DFT results

Sn2Cu5Pd (space group Pmm2) was studied in DFT (PBEsol), where its mean atomic volume equals 14.2 Å^3/atom.
Pt2SnTiS8 (space group C2/m) was studied in PET-OMat-S (machine-learned potential), where its E_f equals -0.56 eV/atom.
Pd5Mn3 (space group P4/mmm) (spin-polarized, FM) was studied in DFT (PBEsol), where its net magnetic moment μ equals 1.68 Bohr magnetons per atom.
ZnRhCa2O6 (space group C2/m) (2.5 GPa) was studied in hybrid DFT (HSE06), where its maximum atom-resolved spin moment equals 1.594 Bohr magnetons.
Within DFT (PBEsol), Fe7Co3PdNi3 (space group P4mm) (+1.8% shear strain between [001] and [100]) is found to have an average nearest-neighbor distance ⟨dNN⟩ of 2.444 Å, a shortest Pd–neighbor distance in the first coordination shell of 2.582 Å and a largest Pd–ligand distance in the first coordination shell of 2.673 Å.
Within MACE-MPA-0 (machine-learned potential), Zn2Cu4SiGeSe4Te4 (space group Amm2) is found to have a polycrystalline shear modulus in the Voigt-Reuss-Hill approximation of 19.95 GPa, an E_VRH of 52.91 GPa, a νH of 0.326, a polycrystalline longitudinal sound velocity of 3.770 km s⁻¹, an aggregate shear-wave velocity VS of 1.915 km s⁻¹ and a Debye temperature ΘD from the average sound velocity of 218.4 K.
ordered Na0.25Li0.75O (space group P1) (ordered, space group Cm) was studied in DFT (PBEsol) (remark: doubtful: the cells may differ in a second way, such as a distortion that only some of them made, so their differences needn't come from the stated change), where its lattice parameter a equals 3.629 Å, its cell parameter along the b axis equals 4.345 Å, its cell parameter along the c axis equals 6.001 Å, its crystallographic density Dx equals 2.196 g/cm^3 and its average nearest-neighbor distance ⟨dNN⟩ equals 1.750 Å.
Mo2WS2Se2Te2 (space group P3m1) was studied in r²SCAN+rVV10, where its mean atomic volume equals 21.9 Å^3/atom.